Calculated properties

1. 4H-SiC, C-site B, 4H polytype, charge +1, spin 1, on the quasi-cubic site of C, about Cs symmetry, nucleus: C with 4 Si at 1.89 to 1.90 Å, 3.08 Å from the atom with the most spin, mean of 2 alike: r²SCAN on HSE06 geometries (remark: the ground state is unsure; in a test radical the isotropic part was over 25% off the all-electron value) isotropic ¹³C hyperfine coupling constant 10.3 MHz, dipolar part of the ¹³C hyperfine interaction, (A∥ − A_iso)/2 4.85 MHz
2. C (Fd-3m), Cu on C's site, charge +1, spin 1, about C3v symmetry, nucleus: C with 3 C at 1.49 to 1.52 Å and 1 Cu at 1.79 Å, 1.79 Å from the atom with the most spin, mean of 3 alike: DFT-HSE06 isotropic ¹³C hyperfine coupling constant 29.2 MHz, dipolar part of the ¹³C hyperfine interaction, (A∥ − A_iso)/2 22.6 MHz, Voronoi spin population of the atom 0.363 electrons, site-projected net spin of s character (PAW sphere) 0.016 electrons, p contribution to the site's PAW-sphere spin magnetisation 0.240 electrons